We ran RPBE-D3//r2SCAN+rVV10 on SiH2(NHtBu)2 adsorbed on bare bixbyite Y2O3(111) (coverage 0.52 per nm², intact) (remark: not checked against measurements) and found that its binding energy to the surface (negative if bound) is -2.05 eV.
We ran r2SCAN on HSE06 geometries on Cr on Ge's site in diamond-cubic Ge [Fd-3m] (at the measured lattice, charge -1, spin 3/2, about C3v symmetry, nucleus: Cr with 4 Ge at 2.45 to 2.46 Å, part of the defect and with the most spin) (remark: not checked against measurements; may be spin-contaminated; sensitive to the k-mesh; rough, as it's sensitive to the k-mesh) and found that its nuclear quadrupole coupling e²qQ/h of ⁵³Cr is 25.9 MHz.
We ran PBEsol on r2SCAN geometries on Ti on Ni's site in amorphous Ni50Ta50 (mean over sites) (remark: the same calculation in r2SCAN missed its lab check; a learned potential made the glass; some hops end in hardly any well; only 1 site gave a value; sites were chosen for an easy hop of the host's atom) and found that its ΔQ relative to Ni self-diffusion (ΔEm − Eb, vacancy mechanism, Eb > 0 for attraction) is 0.57 eV.
When a short-circuited V(001)/KNbO3(001)/V(001) capacitor with a tetragonal P4mm film (16 cation planes thick, ending in NbO2 below and KO above, bcc V strained to fit the film, abrupt single-domain model, polarized away from the top interface, planes counted from the interface that the polarization points away from) is calculated with r2SCAN+rVV10 (remark: not checked against measurements; the electrode is strained by up to 5.8%), the average atoms-in-molecules (AIM) charge per cation in cation layer 13 is 0.83 e, the average atoms-in-molecules (AIM) charge per cation in cation layer 14 is 2.83 e, the average atoms-in-molecules (AIM) charge per cation in cation layer 15 is 0.84 e and the average atoms-in-molecules (AIM) charge per cation in cation layer 16 is 1.98 e.
We ran transition-state theory on HSE06-D3(BJ)//r2SCAN+rVV10 on the reaction O-ZnMe* + O3 → O-Zn(OOOMe)* (oxidant's insertion; following O-H* + ZnMe2 → O-ZnMe* + CH4; the grafted Zn is bonded to one O of the surface) on α-cristobalite SiO2(101) with 4.9 single silanols per nm² (1.63 nm² cell) (remark: not checked against measurements; a spin crossing wasn't calculated; its electronic state is in doubt; one determinant describes ozone poorly; the surface has already gained unpaired spins) and found that its log₁₀ of the first-order rate constant for reaction from the adsorbed state, in s⁻¹, at 100 °C is 9.7, its log₁₀ of the first-order rate constant for reaction from the adsorbed state, in s⁻¹, at 200 °C is 10.2, its log₁₀ of the first-order rate constant for reaction from the adsorbed state, in s⁻¹, at 300 °C is 10.6 and its log₁₀ of the first-order rate constant for reaction from the adsorbed state, in s⁻¹, at 400 °C is 10.8.
When a vanadium atom occupying a Hf lattice site in baddeleyite-type HfO2 (charge -1, spin 1, about C1 symmetry, nucleus: O with 1 V at 2.02 Å and 2 Hf at 2.02 to 2.10 Å, 2.02 Å from the atom with the most spin) is calculated with r2SCAN on HSE06 geometries (remark: in a test radical the isotropic part was over 25% off the all-electron value), the ¹⁷O hyperfine coupling (Axx + Ayy + Azz)/3 is -0.16 MHz and the uniaxial hyperfine constant b of the oxygen-17 nucleus (A∥ = a + 2b) is -1.18 MHz.
When the reaction HBr(g) → Br(surface) + 1/2 H2(g) on initially bare GaAs(110), after adsorbing 5.9 Br per nm² (1.35 nm² cell) is calculated with rev-vdW-DF2//r2SCAN+rVV10 (remark: r2SCAN+rVV10 missed its lab check on metals; a rebuilt layer, which a real surface needn't reach), the ΔEr averaged over coverage from 0 to this value is -1.12 eV.
We ran LAK on r2SCAN geometries on a Ga atom (bonded to 4 O; 3.77 Å from the defect) at an O vacancy (charge 0; the missing O was bonded to 3 Ga; nearest metals Ga at 1.4 Å, Ga at 1.6 Å, Ga at 2.8 Å, Ga at 3.2 Å and Ga at 3.4 Å) in non-crystalline In-Ga oxide of metal composition In:Ga = 1:5 (remark: such values missed their lab check; a learned potential made the glass) and found that its ⁷¹Ga quadrupolar coupling constant C_Q is 13.2 MHz.
When one oxygen atom introduced into the amorphous W2N structure (mean over cells, without zero-point energy) is calculated with RPBE on rescaled r2SCAN geometries (remark: not checked against measurements; a site's energy may be too low, if the glass itself settled; a cell of the glass isn't fully settled; the settled glass's own saddles weren't calculated, which makes the barrier unsure; a most stable site has a host atom moved to another place, and a lower one may have been missed; the glass itself settled at a site, which makes this unsure; one hop may have a higher saddle; for H in metallic glasses such barriers are mostly above the measured ones; a learned potential made the glass), the diffusion activation energy is 2.79 eV.
When a single Ag atom adsorbed at the B step edge (triangular microfacet) of Zn(0001) is calculated with transition-state theory on r2SCAN+rVV10 (remark: this method missed its lab check on barriers; only a scale, as the barrier is under 3 kT), the per-path rate constant for interlayer hopping down the step at 25 °C is 9.5e+10 s⁻¹, the per-path rate constant for interlayer hopping down the step at 100 °C is 1.7e+11 s⁻¹, the per-path rate constant for interlayer hopping down the step at 250 °C is 3.2e+11 s⁻¹ and the per-path rate constant for interlayer hopping down the step at 400 °C is 4.5e+11 s⁻¹.
When the reaction Ga* + 3 F* + 2 CH3CN(g) → Ga vacancy + GaF3(CH3CN)2(g) at a top Ga atom (originally bonded to 5 F) on (01-12) GaF3 at the fivefold site (2.01 nm² cell) is calculated with RPBE//r2SCAN+rVV10 (remark: not checked against measurements), the energy change of the overall reaction per etched atom is 1.27 eV.
We ran HSE06+D3(BJ) on a missing W atom near the interface between an amorphous HfO2 overlayer and monolayer WSe2 (3.2 Å into the monolayer WSe2 from interface 1, at a site bonded to 6 Se) (remark: one site in one model; a metastable level; the carrier is trapped on other atoms nearby; not converged with the cell's size; a broken-symmetry spin state; this method missed its lab check; includes rebonding) and found that its vertical trap level above EV of monolayer WSe2 for charge -3 to -4 is 1.75 eV, its E_rel (q: -3 → -4, after the vertical transition) is 0.85 eV, its vertical trap level above EV of monolayer WSe2 for charge -4 to -3 is 1.13 eV and its total mass-weighted displacement, -3/-4 is 11.4 amu^½ Å.